At the HISS level, a substitutional fluorine impurity (F_O) in an amorphous oxide of In and Zn in the atomic ratio 1:5 (on a fourfold-coordinated O site with Zn neighbors at 1.94, 1.94, 2.03 and 2.14 Å in the defect-free host) (remark: a learned potential made the glass; not checked against measurements; one site in one model) shows a transition level below conduction band (+1/-1) of -0.44 eV.

At the HSE06 hybrid DFT level, interstitial O in amorphous In-Ga-Zn oxide (In:Ga:Zn = 1:1:2) (at a site where it rests at charge 0 as a peroxide ion, with O bonded to Zn at 1.98 Å, In at 2.30 Å, In at 2.33 Å, and O bonded to Zn at 2.05 Å, Zn at 2.30 Å) (remark: a learned potential made the glass; not checked against measurements, and a related check on crystals missed; a single hole may be bound too weakly; one site in one model) shows a transition level below conduction band (0/-1) of 1.09 eV, a transition level below conduction band (-1/-2) of 1.58 eV, a transition level above valence band (0/-1) of 1.34 eV and a transition level above valence band (-1/-2) of 0.85 eV.

At the HSE06 hybrid DFT level, interstitial O in amorphous In-Zn oxide (In:Zn = 5:1) (at a site where it rests at charge 0 as a peroxide ion, with O bonded to In at 2.12 Å, In at 2.19 Å, and O bonded to In at 2.18 Å, In at 2.42 Å) (remark: a learned potential made the glass; not checked against measurements, and a related check on crystals missed; the RPA puts such levels lower in energy; one site in one model) shows a transition level below conduction band (0/-2) of 0.23 eV.

According to HSE06 hybrid DFT, an interstitial O2 molecule in amorphous In-Ga oxide (In:Ga = 1:2) (at a site beside a void where it rests at charge 0 as a triplet O2 molecule, with O bonded to In at 2.48 Å, and O bonded to no metal) (remark: a learned potential made the glass; not checked against measurements, and a related check on crystals missed; one site in one model) has a transition level below conduction band (0/-2) of 0.79 eV, a transition level below conduction band (0/-1) of 0.83 eV and a transition level below conduction band (-1/-2) of 0.75 eV.

According to r2SCAN meta-GGA, H_i defect in amorphous In-Zn oxide, cation ratio In:Zn = 2:1 (simulation cell of 168 atoms, sample ID 6) (remark: a learned potential made the glass; not checked against measurements; the RPA puts such levels lower in energy; the trap may ionise in a larger cell) has a transition level below conduction band (+1/-1, between each charge's most stable site) of -1.05 eV.

At the HSE06 hybrid DFT level, interstitial H in a-InGaZnO4 cooled at a rate of 3 K ps⁻¹ (site average) (remark: a learned potential made the glass; not checked against measurements; the RPA puts such levels lower in energy; some of its traps are shallow in r2SCAN, and may ionise in a larger cell) shows a transition level below conduction band (+1/-1) of -0.78 eV and a transition level below conduction band (+1/-1, after any downhill hop at each charge) of -0.77 eV.

At the HSE06 hybrid DFT level, O_i defect in amorphous Ga-Zn oxide, cation ratio Ga:Zn = 5:1 (peroxo species when q = 0, r(O–Ga) = 1.94, 2.03 Å and, for the partner atom, r(O′–Ga) = 1.91, 2.08 Å) (remark: a learned potential made the glass; not checked against measurements, and a related check on crystals missed; a single hole may be bound too weakly; one site in one model; a lower form of another sort isn't counted) shows a transition level below conduction band (0/-1) of 1.33 eV, a transition level below conduction band (-1/-2) of 2.30 eV, a transition level above valence band (0/-1) of 2.00 eV and a transition level above valence band (-1/-2) of 1.03 eV.

At the HISS level, O-vacancy defect in a-In-Ga-Zn-O of metal composition In:Ga:Zn = 1:2:1 (atomic) (sample average) (remark: a learned potential made the glass; not checked against measurements) shows a transition level below conduction band (+2/0, between each charge's most stable site) of 0.23 eV.